Formula  Symmetry  System  Method  Remark  Result  expt.
BiTi2  I4/mmm  +2% (100) biaxial strain  r²SCAN  -  c lattice constant 14.55 Å; crystallographic density Dx 8.154 g cm⁻³; average nearest-neighbour interatomic distance 2.922 Å; min. Bi–1NN distance 2.923 Å; distance from Bi to its farthest first-shell neighbor 3.006 Å; (100) out-of-plane strain -2.796 %  -
2H-AuAlO2  P63/mmc  -  LDA  -  volume per atom 11 A^3/atom  -
GaKGeS4  I-4  -  PBEsol+SOC  -  calculated minimum direct band gap 2.825 eV  -
VSr3AsO8  R3m  -  AM05  -  volume per atom 14 A^3/atom  -
InHf4B2P  P-6m2  -  optB88-vdW  -  density of electronic states g(E) within roughly 0.2 eV on either side of the Fermi level 0.522 states/eV per atom  -
Si2CN4  Aea2  shear strain of +2.25% between the [001] and [100] directions  HSE06  -  calculated minimum direct band gap 5.821 eV  -
diphosphorus triselenide (P2Se3)  P-3m1  -  rVV10  without LO-TO splitting  highest-frequency Γ mode without LO–TO splitting 334 cm-1  -
KAsO3  R-3  -  TM  doubtful  harmonic average of the effective mass of holes over crystal directions 4.229 m₀  -
Sr2Pd3In  R-3m  -  HSE06  without LO-TO splitting  highest-frequency Γ mode without LO–TO splitting 195 cm-1  -
Be2SeS  Cmmm  -  PBEsol  -  average electronic part of the relative permittivity 5.548; n∞ (orientational average) 2.355  -
YMoO3  Pnma  -  r2SCAN+D3(BJ)-ATM  not the ground state  magnetic moment 0.6 μB/atom  -
HfTiZr2O8  C222  -  r²SCAN  doubtful: two programs disagree under PBEsol  mean κ_lat (T = 300 K) 6.574 W m⁻¹ K⁻¹; lattice thermal conductivity (κxx + κyy + κzz)/3 at 300 K with one isotope per element 6.596 W m⁻¹ K⁻¹  -
Cs3TeO3F3  R3  -  r2SCAN+D4  -  formation energy -2.2 eV per atom  -
InZr2N  R-3m  -  r²SCAN  -  formation energy -1.2 eV per atom  -
CaAuB  P-6m2  -  PBEsol  -  bulk modulus B 94 GPa  -
InAl5P4As2  P3m1  -  PBEsol  -  softest optical mode frequency at q = 0 (negative if unstable) 38.14 cm-1  -
Ga3AlSb4  P-43m  at 4 GPa  r²SCAN  -  volume per atom 27 A^3/atom  -
Ca3FeCu2O6  C2/m  -  HSE06  -  volume per atom 12 A^3/atom  -
S  Cmcm  -  HSE06+D3  -  a 9.840 Å; length of lattice vector b 5.453 Å; c lattice constant 3.845 Å; crystallographic density Dx 2.064 g cm⁻³; average nearest-neighbour interatomic distance 1.862 Å; min. S–1NN distance 1.862 Å  S (rhombic α, Fddd): density = 2.07 g/cm³ (293 K)
Pt2AgAu  P2/m  -  MS-PBEl  -  density of electronic states g(E) within roughly 0.2 eV on either side of the Fermi level 0.496 states/eV per atom; average Fermi velocity 6.230 10⁵ m/s  -
Zr3MgN  Pmmm  under uniaxial strain of -2.4% in the [100] direction  PET-OMAD-S (machine-learned potential)  -  volume per atom 18 A^3/atom  -
ruthenium monosilicide (RuSi)  Pnma  using the PtSi cell parameters  SevenNet-l3i5 (machine-learned potential)  without LO-TO splitting  highest-frequency Γ mode without LO–TO splitting 325 cm-1  -
GeTiO4  Pmc21  -  PBEsol  without LO-TO splitting  highest-frequency Γ mode without LO–TO splitting 910 cm-1  -
CuSrAsF  P4/nmm  shear strain of +3.38% between the [100] and [001] directions  PBEsol+D3(BJ)  -  density of electronic states g(E) within roughly 0.2 eV on either side of the Fermi level 0.381 states/eV per atom  -